- ordered In0.5Ga0.5Te0.75S0.25 (space group Cmcm): r2SCAN meta-GGA energy relative to the Fmm2 ordering -1.115 meV per atom
- Mn3Al3SiGe2 (space group Aem2): DFT (PBEsol) energy relative to the Fmm2 ordering -2.041 meV per atom
- Cu2CdGeS2Te2 (space group P1): r2SCAN meta-GGA energy relative to the Fmm2 ordering 16.84 meV per atom
- Ag2HgGeS2Te2 (space group Aem2): DFT (PBEsol) energy relative to the Fmm2 ordering -2.688 meV per atom
- Li2HgSnS2Te2 (space group Ama2): r2SCAN meta-GGA energy relative to the Fmm2 ordering 80.08 meV per atom
- Ag2HgSiSe2Te2 (space group Cm), Cm order with 50% unlike pairs: DFT-LDA (remark: doubtful: it includes the strain energy of another functional's geometry) energy relative to the Fmm2 ordering -4.805 meV per atom
- CuAu3Ag2In4Sn2 (space group C2): PET-MAD-S 1.6 (machine-learned potential) (remark: doubtful: a label or description may not fit the structure that was computed) energy relative to the Fmm2 ordering 0.142 meV per atom
- Li2HgSiS2Se2 (space group Ama2): DFT-LDA (remark: doubtful: it includes the strain energy of another functional's geometry) energy relative to the Fmm2 ordering 11.30 meV per atom
- Li2CdGeSe2Te2 (space group C2): DFT-LDA (remark: doubtful: it includes the strain energy of another functional's geometry) energy relative to the Fmm2 ordering -9.273 meV per atom
- Na4C4P3N (space group Fmm2), C2 order: MACE-MPA-0 (machine-learned potential) (remark: doubtful: it relaxed to a cell whose proportions differ from the given one's by over 8%) energy relative to the Fmm2 ordering -0.091 meV per atom
- Cu2HgSiSe2Te2 (space group C2): PBEsol+D3 (remark: doubtful: it includes the strain energy of another functional's geometry) energy relative to the Fmm2 ordering 19.24 meV per atom
- ordered Zr0.5Ti0.5Si0.75Ge0.25Te (space group Cc): HSEsol (remark: doubtful: it includes the strain energy of another functional's geometry) energy relative to the Fmm2 ordering 5.696 meV per atom
- ordered AgSn0.5Si0.5Te2 (space group Ama2): optPBE-vdW (remark: doubtful: it includes the strain energy of another functional's geometry) energy relative to the Fmm2 ordering 69.00 meV per atom
- Ir4CuNi3 (space group Pmm2): BLYP (remark: doubtful: it includes the strain energy of another functional's geometry) energy relative to the Fmm2 ordering 0.479 meV per atom
- Ag2ZnSnS2Te2 (space group Ama2): DFT-LDA (remark: doubtful: it includes the strain energy of another functional's geometry) energy relative to the Fmm2 ordering 50.45 meV per atom
- Cu2HgGeSe2Te2 (space group C2): SG4 (remark: doubtful: it includes the strain energy of another functional's geometry) energy relative to the Fmm2 ordering -0.364 meV per atom